## α-cristobalite SiO₂(101) with a single-silanol density of 4.9 nm⁻², band of the Si-O stretch of OH bonded to Al and Si (one mode per cell) at the reacting site after the step O-SiMe3* + AlMe2(OiPr) → O-AlMe(OiPr)* + SiMe4 (earlier: SiMe3(NMe2) binds at O-H and loses NMe2 as HNMe2), 1.6 nm² surface cell
GGA-PBEsol results
remark: the product may have lower forms
average length of the bonds undergoing the stretching vibration: 1.698 Å